{"formula": "IrAgCuAl", "sg": "F-43m", "xc": "SOGGA11", "remark": "without LO-TO splitting", "highest optical phonon frequency at Γ [1/cm]": 256}